PBEsol gives a neutral In-on-Ga antisite in MgCdInGa3O8 (space group R3m) (28-atom cell) a mean outward shift of the defect site's first shell of neighbours of 0.121 Å and a largest shift of a host atom of 0.147 Å.
PBEsol gives the (001) CuTaS3 surface (space group Pnma) (film 17.5 angstroms in thickness) an ionization energy of 5.53 eV.
r2SCAN+rVV10 predicts that the (11-20) delafossite PtCoO2 surface (film 5.7 angstroms in thickness) has a work function of 5.12 eV.
PET-OMat-S (machine-learned potential) gives Mn substituting for Ru in RuNiSi4 (space group P4/mmm) (1 in 4) a substitution energy of 0.67 eV.